{"compound": "tetragonal VNbO₄", "space_group": "I4₁/a", "method": "BEEF-vdW", "net magnetic moment [μB/atom]": 0.3}
{"compound": "RhCo6Pt", "space_group": "P4/mmm", "method": "DFT (r2SCAN)", "net magnetic moment [μB/atom]": 1.6}